Calculated properties

crystal; symmetry; case; theory; remark; result
Mn substituting for Al at the Σ11 (113)[1-10] symmetric tilt grain boundary in L12 Al3Sc; -; one solute atom per 1.11 nm²; RPBE; not checked against measurements; segregation energy at the most stable site, relative to a substitutional site in bulk Al3Sc (negative = favorable segregation) 0.04 eV
alpha-Al2O3; R-3c; defect pair of a Ge atom occupying an Al lattice site and a Zn atom occupying an Al lattice site, charge -1, spin 1/2, about C3 symmetry, nucleus: O with 3 Al at 1.82 to 1.93 Å and 1 Ge at 2.07 Å, 2.07 Å from the atom with the most spin, mean of 3 alike; DFT-HSE06; this charge is never the stable one; "¹⁷O A-tensor eigenvalue of smallest magnitude -113 MHz; ¹⁷O A-tensor eigenvalue of intermediate magnitude -113 MHz; ¹⁷O A-tensor eigenvalue of largest magnitude -169 MHz; core-polarisation term of the isotropic ¹⁷O HFCC 13.6 MHz"
free-standing (110) film of 10 cation layers cut from zinc blende (F-43m) GaN; -; indices based on a 4.5 × 4.5 × 4.5 Å unit cell, 2×2 supercell, coverage of 3 HF per 57 Å² on each side; one-shot HSE06 on r2SCAN+rVV10 orbitals and geometries; not checked against measurements; "surface energy (mean of both faces, relative to the crystal and free HF at 0 K) -0.1 J m⁻²; excess energy over bulk wurtzite (space group P63mc) and isolated HF at 0 K -3.7 meV per cation; energy of the parent crystal relative to bulk wurtzite (P63mc) 17.9 meV per cation; total-energy change on adsorption per HF added to the pristine slab (negative if stabilizing) -2.453 eV"
the reaction Hf(N(CH3)2)3(NH2)* → Hf(HN(CH3)2)(N(CH3)2)2(NH)* on Hf/N-terminated HfN(100); -; -; r2SCAN+rVV10//rev-vdW-DF2; the same calculation in rev-vdW-DF2 missed its lab check; transition-state energy relative to the adsorbed reactant 1.56 eV
H_i in a-In-Hf-O (In:Hf = 5:1); -; 155-atom supercell, sample 3; HISS + transition-state theory with r2SCAN prefactors; "a learned potential made the glass; the activation energy is too high, to judge by measurements on In-Ga-Zn oxides"; "activation energy of the defect diffusion coefficient, charge +1, 100–400 °C 1.24 eV; log D0 (base 10, D0 in cm²/s) from the Arrhenius relation D = D0 exp(-Ea/kT), q = +1, 100 to 400 °C -1.2"
SiO2/Si3N4; -; "Si atom (bonded to 3 O at 1.62 to 1.68 Å and 1 Si at 2.48 Å; 1.3 Å from the defect's centre; 3.9 Å into the amorphous SiO2 from the interface) at an O vacancy (charge 0; 5.1 Å into the amorphous SiO2 from the interface) in a stack"; PBEsol ΔSCF on HSE06 geometries; "atoms' shifts narrowly missed their lab check; one small model of the interface; the frozen core made Si's shifts 12% too large in test molecules; includes this model's interface dipole"; "ΔBE(Si 2p) vs. the interior mean of defect-free amorphous Si3N4 0.97 eV; initial-state term of the Si 2p XPS chemical shift, measured from the mean peak position within the amorphous Si3N4 layer of the model without the defect 0.49 eV; Si 2p binding energy shift arising from final-state effects, relative to the average line inside the amorphous Si3N4 in the absence of the defect 0.48 eV"
a-InGaZnO (In:Ga:Zn = 2:1:2); -; "O atom (bonded to 1 In and 2 Zn; 3.53 Å from the defect) at an O vacancy holding one H (charge -1; as H on metal; the missing O was bonded to 1 In, 1 Ga and 1 Zn; nearest metals Ga at 1.5 Å, Zn at 1.9 Å, In at 2.0 Å, Zn at 3.4 Å and Zn at 3.7 Å)"; HSE06 on r2SCAN geometries; "such values missed their lab check; a learned potential made the glass; it may ionize in a larger cell; metals trap two of the electrons, and in HSE06 such forms are almost never as stable as charge +1"; oxygen-17 quadrupolar coupling C_Q 4.91 MHz
the transition state of the gas-phase protolysis MoCp2Cl2 + HCOOH → Mo(HCOO)CpCl2 + CpH; -; triplet path; ωB97X-D3(BJ); -; "r(H–C) for the bond being formed 1.38 Å; Mayer bond order of the developing hydrogen–carbon bond 0.47"
AlN; F-43m; Sb_N at the ISF on the (111) plane, 0 charge state, referenced to the corresponding site in the bulk; HSE06 on r2SCAN geometries (VASP); not checked against measurements; "relative defect energy ΔE at a hexagonal (h) site 0.3 Å from the fault mid-plane towards the anion-polar face 0.363 eV; segregation energy in a hexagonally stacked layer 2.2 Å from the fault centre towards the cation face 0.116 eV; E_seg (cubic stacking, 4.7 Å from the fault midplane toward the cation face) -0.139 eV"
short-circuited asymmetric capacitor of tetragonal BaTiO3 (001) (P4mm) on SrRuO3(001) with SrO termination, topped by Ir(001); -; thickness 17 cation planes, TiO2 ending, SrRuO3 (cubic perovskite) and Ir (fcc) strained to fit the film, abrupt monodomain, downward polarization, plane 1 at the top interface; r2SCAN+rVV10; not checked against measurements; "mean net Bader charge on the cations of cation layer 7 2.29 e; mean net Bader charge on the cations of cation layer 8 1.56 e; mean net Bader charge on the cations of cation layer 9 2.29 e; mean net Bader charge on the cations of cation layer 10 1.56 e; mean net Bader charge on the cations of cation layer 11 2.29 e; mean net Bader charge on the cations of cation layer 12 1.56 e"
V_Si near the Si3N4/Si(001) interface; -; 2.5 Å into the Si from interface 1, at a site bonded to 4 Si; TASK; "one site in one model; includes a wider rearrangement of the stack; the carrier is trapped on other atoms nearby; its rebonding leaves an atom further out short of a bond; not converged with the cell's size; the same calculation in HSE06 missed its lab check"; "E(+1/0) − EV, with EV of Si 0.11 eV; E(0/-1) − EV, with EV of Si 0.42 eV; E(-1/-2) − EV, with EV of Si 0.80 eV"
solid Hf(C15H39N4Si3)(Me) (C15H39N4Si3 has SMILES C[Si](C)(C)[N-]CCN(CC[N-][Si](C)(C)C)CC[N-][Si](C)(C)C); -; molecular crystal, space group Pbca, 8 formula units per primitive cell, hypothetical packing copied from the Zr analogue; PBE0-D4//rev-vdW-DF2; the same calculation in rev-vdW-DF2 missed its lab check on differences between like compounds; "ΔE_sub (static, no vibrations) 105.4 kJ/mol; subl. enthalpy (298 K, ΔE_static − 2RT approximation) 100.5 kJ/mol; ΔE_disp (D4 part of the static sublimation energy) 125.7 kJ/mol"
NH4⁺-assisted Ge–Si cleavage by aqueous HF2⁻ in the GeH(SiH3)2-SiH3 model of SiGe; -; 3 additional explicit water molecules, 1 M preassociated etchant, direct pathway without adduct formation; ωB97M-V/SMD//B3LYP-D4; this method missed its lab check; "electronic complexation energy (reactant complex minus separated reactants) -29.1 kJ/mol; TS ΔEel vs. isolated reactants (Ge-F forming, Ge-Si breaking, H transfer) 131.2 kJ/mol; product complex (PC) electronic energy relative to infinitely separated reactants -23.5 kJ/mol"
Al(CH3)ClF adsorbed on Al/Ru-terminated RuAl(110); -; -; RPBE//rev-vdW-DF2; the same calculation in rev-vdW-DF2 missed its lab check; "adsorption energy, with more negative values meaning stronger binding -1.00 eV; formation energy relative to Al(s), CH4(g), HCl(g), HF(g) and H2(g) -2.65 eV"
C at the Σ5 (001) twist grain boundary in bcc W; -; 1.0 solute atoms per nm²; DFT-PBEsol; the same calculation in r2SCAN missed its lab check; energy change on moving the solute from its most stable bulk W site to the most stable segregation site (negative if bound) -3.70 eV
a-Ga2O3; -; "O atom (bonded to 3 Ga; 3.85 Å from the defect) (the lower in coupling of 2 such) at an O vacancy (charge +2; the missing O was bonded to 3 Ga; nearest metals Ga at 1.7 Å, Ga at 2.1 Å, Ga at 2.8 Å, Ga at 3.1 Å and Ga at 3.6 Å)"; DFT-r2SCAN; "such values missed their lab check; a learned potential made the glass; includes a lasting rearrangement of the glass"; "oxygen-17 quadrupolar coupling C_Q 5.36 MHz; EFG asymmetry parameter η 0.39"
amorphous In-Ga-Zn oxide (In:Ga:Zn = 5:1:6); -; "In atom (bonded to 5 O; 3.96 Å from the defect) at interstitial H (charge +1; as a hydroxyl; nearest metals Zn at 2.5 Å, Zn at 2.5 Å, Zn at 2.5 Å, Zn at 2.6 Å and Zn at 2.8 Å)"; LAK on r2SCAN geometries; "such values missed their lab check, which had only other elements; a learned potential made the glass; includes a lasting rearrangement of the glass; the sign means little, as η is near 1"; C_Q(¹¹⁵In) -166 MHz
clean 2×1 reconstruction of Si(001), using a four-dimer slab cell; -; neutral Te atom on Si's site, lateral cell area of 1.18 nm²; HSE06-D3(BJ)//r2SCAN+rVV10; "r2SCAN+rVV10 missed its lab check; its electronic state is in doubt"; "energy of the atom in the second layer relative to the ninth layer -1.57 eV; layer-9-to-layer-3 segregation energy, inter-row position, negative values favour segregation -0.69 eV; layer-9-to-layer-4 segregation energy, inter-row position, negative values favour segregation -0.56 eV; E_seg(9→6), negative = favourable -0.29 eV"
Cu; Fm-3m; close-packed A-step edge (square microfacet) on the (111) face, no reconstruction, monolayer-high; LDA on rescaled PBEsol geometries; "not checked against measurements; not resolved from the numerical error"; inverse-square step repulsion constant A (A/w² contribution to the step energy per length at separation w) -51 meV Å
process HCl + Sn(OH)3(NHSnF3) → SnF3Cl + Sn(OH)3(NH2) in the aqueous phase; -; un-ionized molecules at 1 M in pure water, without explicit solvation; ωB97M-V/SMD//B3LYP-D4; checked against only a few measurements; "ΔG_rxn at 25 °C -46.9 kJ/mol; electronic reaction energy -42.0 kJ/mol"
gas-phase protolysis Cu(dmap)2 + (CH3)2NNH2 → Cu(CH3N(CH3)NH)(dmap) + Hdmap; -; Hdmap: 1-dimethylamino-2-propanol, dmap: 1-dimethylamino-2-propoxide; ωB97X-D3(BJ); -; "Cu–O bond distance (reacting bond, first reactant) 1.88 Å; Cu–O Mayer bond order in the first reactant (reacting bond) 1.17; Hirshfeld atomic charge on copper in reactant 1 0.57 e; length of the reacting H–N bond in the second reactant 1.01 Å; Mayer bond order of the reacting H-N bond in the second reactant 0.99"
bare (001) surface of monoclinic ZrO2; -; "Si atom (in C3H9Si; bonded to 3 C, and to O of the surface) of reacted SiMe3Cl (split into C3H9Si (on O) and Cl (on Zr)), surface concentration Γ = 0.93 nm⁻²"; r2SCAN ΔSCF on r2SCAN+rVV10 geometries; "not checked against measurements; the surface is metastable, as it has a lower form; other products may be lower"; "Si 2p3/2 binding energy minus that of Si bonded to 3 C and one Cl in Si(CH3)3Cl gas -0.89 eV; initial-state part of the Si 2p3/2 shift relative to Si bonded to 3 C and Cl in gaseous SiMe3Cl 0.13 eV; final-state contribution to the Si 2p3/2 core-level shift vs. Si bonded to 3 C and Cl in gas-phase SiMe3Cl -1.02 eV"
indium gallium oxide (amorphous, 1 In per 2 Ga); -; O atom (bonded to 2 In and 1 Ga at 1.82 to 2.12 Å), defect-free, melt-quenched sample 6; LAK on r2SCAN geometries; "such values missed their lab check; a learned potential made the glass"; oxygen-17 quadrupolar coupling C_Q 4.64 MHz
MoO2F2* → MoOF2* + O* on Mo(110) already carrying 14.3 × 10¹⁴ Al adatoms/cm²; -; lateral cell area: 1.12 nm²; harmonic transition-state theory on optB88-vdW//rev-vdW-DF2; "the same calculation in rev-vdW-DF2 missed its lab check on clean surfaces' barriers; may be too fast, as any rise to the separated fragments isn't counted"; log₁₀ of the surface reaction probability per collision from the gas phase at 300 °C 0.0
indium gallium oxide (amorphous, 1 In per 1 Ga); -; "O atom (bonded to 1 In and 2 Ga; 3.18 Å from the defect) at an O vacancy with one H 3.3 Å away (charge -1; as H on metal; the missing O was bonded to 1 In and 2 Ga; the metals nearest to the vacant site are In at 1.5 Å, Ga at 1.7 Å, Ga at 2.7 Å, Ga at 3.5 Å and In at 3.7 Å)"; LAK on r2SCAN geometries; "such values missed their lab check; a learned potential made the glass; metals trap two of the electrons, and in HSE06 such forms are almost never as stable as charge +1"; oxygen-17 quadrupolar coupling C_Q 3.80 MHz
H-Si(111) surface with each top Si atom singly terminated; -; etch step (*Si)3SiI + HI(g) → (*Si)2SiI2 + *SiH (HI breaking the Si-Si back bond), 1.15 nm² slab model; RPBE//r2SCAN+rVV10; r2SCAN+rVV10 missed its lab check on barriers; "E(TS) − E(adsorbed reactants) 2.33 eV; relative TS energy (separated reactants = 0) 2.39 eV; ΔE‡_rev 1.06 eV; overall Ea (max. rise from any state to a later state) 2.39 eV"
shorted MIM capacitor with a wurtzite Al0.67Sc0.33N(0001) dielectric and Mo(110) electrodes; -; 8 cation planes thick, ordered alloy with zigzag chains of the rarer cation, bcc Mo strained to fit the film, abrupt single-domain model, with Al in place of all the outermost cations at its top interface, polarized toward the top interface; PBEsol on r2SCAN+rVV10 geometries; the same calculation in HSE06 missed its lab check; "φBn at the interface where P points from the electrode into the film 0.70 eV; conduction-band offset from the electrode Fermi level (P toward the interface) 1.08 eV; p-type SBH (polarization away from the interface) 2.08 eV; hole Schottky barrier height with polarization pointing toward the interface 1.70 eV"
Sr/Ge co-substituted wurtzite AlN with cation-site fractions of 4.17% Sr and 4.17% Ge; -; zero stress, single Al44Sr2Ge2N48 SQS, lowest-energy unconstrained switching path found, 48 f.u. reversed; HSE06 on r2SCAN+rVV10 geometries; not checked against measurements; activation barrier for ferroelectric switching 83.4 meV per formula unit
tetragonal SrTiO3; I4/mcm; Re atom occupying a Ti lattice site, charge +1, spin 1, about C1 symmetry, nucleus: O with 1 Re at 1.94 Å, 1 Ti at 2.02 Å and 2 Sr at 2.69 to 2.79 Å, 1.94 Å from the atom with the most spin; PBEsol on HSE06 geometries; some of the distortion may be the host's own; "¹⁷O isotropic hyperfine coupling constant 0.70 MHz; anisotropic ¹⁷O hyperfine coupling constant b (A∥ = a + 2b) -4.42 MHz; ¹⁷O quadrupolar coupling constant CQ -1.77 MHz; N↑ − N↓ in the atom's Voronoi cell 0.062 electrons"
hexagonal La2O3; P-3m1; C atom occupying a La lattice site, overall spin moment 1 μB when the defect charge is -2, 2 μB when it is -3, metastable arrangement when it is -3; DFT-HSE06; "it has rearranged away from the named sites; one charge is never the lowest (negative U); the same atoms are lower as another defect; such values missed their lab check"; "reorganization energy in charge state -2, from the optimized geometry of charge state -3 1.01 eV; Huang–Rhys factor S for relaxation in charge state -2 from the geometry of charge state -3 35; ħΩ (charge -2, -2/-3 configuration coordinate) 23 meV; ħΩ (charge -3, -2/-3 configuration coordinate) 23 meV"
free-standing (-111) slab of monoclinic (P21/c) HfO2 with 6 cation layers; -; 2 H2O adsorbed per face, 2 Y for Hf and 1 O vacancy per 44 Å² cell, dopants in the middle layers; PBEsol on r2SCAN+rVV10 geometries; not checked against measurements; energy of solution of cubic bixbyite Y2O3 with formation of monoclinic HfO2 0.746 eV per Y
initially clean TiN(100) with 11.2 H atoms added per nm²; -; recoil ejection of NH3 from the surface, 0.71 nm² cell, 0 K, initial velocity along the outward normal given to the whole NH3 unit, which is anchored by 1 N-Ti bond and whose N sits 0.49 Å below the top atom; r2SCAN molecular dynamics; "not checked against measurements; may be off, as the trajectory didn't conserve energy well"; estimated outward kinetic energy of the ejected NH3 after a recoil of 1.129 eV 0.01 eV